Within HSE06 hybrid DFT, Zr substituting for Nb (site 2 of 2) in Ta2Nb2TiC5 [R3m, rhombohedral] (1-in-8 replacement) is found to have an electronic density of states near the Fermi level (within about 0.4 eV) of 0.261 states/eV per atom.
The (100) face of Cd5OS4 [I-4m2, tetragonal] (t_film = 4.1 Å) was studied in r2SCAN meta-GGA (remark: doubtful: the cells may differ in a second way, such as a distortion that only some of them made, so their differences needn't come from the stated change), where its surface formation energy equals 0.43 J/m^2.
Mn substituting for Cu (next to 6 Cu and 6 Ir) in Ir3PtCu4 [C2/m, monoclinic] (1-in-16 replacement) was studied in r2SCAN meta-GGA, where its substitution energy E_sub equals -1.31 eV.
Within HSE06 hybrid DFT, Pb4Mg2Ge2SeS7 [Fmm2, orthorhombic] is found to have a ΔHf of -0.63 eV/atom.
The (001) face of clinopyroxene NaFeGe2O6 (t_film = 10.5 Å) was studied in HISS (remark: not the ground state; doubtful: it includes the strain energy of another functional's geometry), where its surface formation energy equals 1.28 J/m^2.
CuAuO2 [P63/mmc, hexagonal] was studied in MACE-MPA-0 (machine-learned potential), where its average volume per atom equals 12.2 Å^3/atom.
Within DFT-LDA, a 2D slab of ZrMoSe4 is found to have an electron affinity of 5.95 eV.
The (110) face of TiNbV [P4/nmm, tetragonal] (t_film = 6.7 Å) was studied in r2SCAN meta-GGA, where its WF equals 4.60 eV.
Cs3RbPd2Se4 [Cm] was studied in DFT (PBEsol), where its electron effective mass m* equals 0.88 m_0.
Within HSE06 hybrid DFT, the (010) face of Y6Zn5Al [Cmmm, orthorhombic] (t_film = 15.0 Å) is found to have an electronic density of states near the Fermi level (within about 0.2 eV) of 0.623 states/eV per atom.
A 2D slab of ordered HfS1.5Te0.5 [Pm, monoclinic] (1-layer slab) was studied in HSE06+D3, where its electron affinity equals 4.81 eV.
A neutral Ca-site vacancy (5-fold site) in Ca4AuAg2 [R-3m, rhombohedral] (supercell of 28 atoms) was studied in DFT (PBEsol), where its electronic density of states near the Fermi level (within about 0.4 eV) equals 0.672 states/eV per atom.